Calculated properties

Y6Pt2AsSe3 (space group C2/m) was studied in r2SCAN meta-GGA, where its N(E_F) with SOC equals 0.30 per eV per atom.
Within r2SCAN meta-GGA, monoclinic Y4PtBi (space group P21/m, no. 11) is found to have a N(E_F) with SOC of 0.54 per eV per atom.
Within r2SCAN meta-GGA, cubic ScPtBi (space group F-43m, no. 216) is found to have a N(E_F) with SOC of 0.009 per eV per atom.